Computed values

formula & space group & system & functional & remark & result \\
\hline
ScGaN2 & #166 & -1% uniaxial strain along [0001] & DFT-PBEsol & - & energy relative to the unstrained structure 1.316 meV/atom; applied uniaxial stress (σ > 0 for tension) -3.886 GPa \\
CsRbLiInH6 & #156 & +0.8% biaxial strain in the (0001) plane & DFT-PBEsol & - & energy relative to the unstrained structure 0.302 meV/atom; mean in-plane stress σ∥ (positive = tensile) 0.363 GPa \\
CN & #58 & +0.5% uniaxial strain along [010] & DFT-PBEsol & - & energy relative to the unstrained structure 0.221 meV/atom; applied uniaxial stress (σ > 0 for tension) 2.295 GPa \\
CdZnGeSe4 & #82 & +2.4% uniaxial strain along [100], other dimensions held & DFT-PBEsol & - & energy relative to the unstrained structure 2.715 meV/atom; applied uniaxial stress (σ > 0 for tension) 1.444 GPa \\
L10 AuCu & - & +2% uniaxial strain along [110] & EAM (force field) & doubtful: it relaxed to a cell whose proportions differ from the given one's by over 8% & energy relative to the unstrained structure 1.012 meV/atom; applied uniaxial stress (σ > 0 for tension) 1.116 GPa \\
GaAl3BAs5 & #160 & +1.5% biaxial strain in the (0001) plane, other dimensions held & DFT-r2SCAN & - & energy relative to the unstrained structure 5.517 meV/atom; mean in-plane stress σ∥ (positive = tensile) 2.701 GPa \\
Al3PAs2 & P63mc & -3% uniaxial strain along [1-100], other dimensions held & PET-OMAD-S+D3(BJ) (machine-learned potential) & - & energy relative to the unstrained structure 8.191 meV/atom; applied uniaxial stress (σ > 0 for tension) -4.136 GPa \\
Ba3As2P4N8O6 & P-1 & +1.2% uniaxial strain along [001] & MACE-MPA-0 (machine-learned potential) & - & energy relative to the unstrained structure 0.851 meV/atom; applied uniaxial stress (σ > 0 for tension) 1.613 GPa \\
hexagonal InGaO3 & - & +1.6% biaxial strain in the (11-20) plane, other dimensions held & optPBE-vdW & - & energy relative to the unstrained structure 6.402 meV/atom; mean in-plane stress σ∥ (positive = tensile) 5.521 GPa \\
Cd3Zn3S2Se4 & #156 & -1.6% uniaxial strain along [1-100] & Stillinger-Weber (force field) & - & energy relative to the unstrained structure 1.823 meV/atom; applied uniaxial stress (σ > 0 for tension) -1.483 GPa \\
As2SSe2 & R-3m & +3% biaxial strain in the (0001) plane, other dimensions held & vdW-DF-cx & - & energy relative to the unstrained structure 17.72 meV/atom; mean in-plane stress σ∥ (positive = tensile) 4.003 GPa \\
wurtzite boron monophosphide & #186 & +1.6% uniaxial strain along [0001], other dimensions held & DFT (LDA) & - & energy relative to the unstrained structure 3.797 meV/atom; applied uniaxial stress (σ > 0 for tension) 7.366 GPa \\
Pb2SeTe & R-3m & +1.5% biaxial strain in the (0001) plane & HISS+SOC & - & energy relative to the unstrained structure 3.143 meV/atom; mean in-plane stress σ∥ (positive = tensile) 1.051 GPa \\
AlB4N5 & #119 & -2% uniaxial strain along [110] & DFT-r2SCAN & - & energy relative to the unstrained structure 4.672 meV/atom; applied uniaxial stress (σ > 0 for tension) -10.66 GPa \\
Ag3SO4F & #215 & -2% uniaxial strain along [110] & SevenNet-l3i5 (machine-learned potential) & - & energy relative to the unstrained structure 0.305 meV/atom; applied uniaxial stress (σ > 0 for tension) -0.348 GPa \\
Ba2SrO3 & #71 & -3% uniaxial strain along [010] & rigid-ion Morse (force field) & - & energy relative to the unstrained structure 8.543 meV/atom; applied uniaxial stress (σ > 0 for tension) -4.956 GPa \\